Calculated properties

| formula | symmetry | system | functional | remark | isotropic ⁸⁷Sr hyperfine coupling a [MHz] | axial ⁸⁷Sr hyperfine coupling b (A∥ = a + 2b) [MHz] |
|---|---|---|---|---|---|---|
| tetragonal SrTiO3 | I4/mcm | Mg on Ti's site next to a vacancy of O, charge +1, spin 1/2, on the O site with 4 Sr and 2 Ti at a mean 2.49 Å, about C1 symmetry, nucleus: Sr with 11 O at 2.60 to 2.84 Å, 2.6 Å from the atom with the most spin | PBEsol on HSE06 geometries | this charge is never the stable one; some of the distortion may be the host's own; the isotropic part lacks core polarization | 3.45 | -0.23 |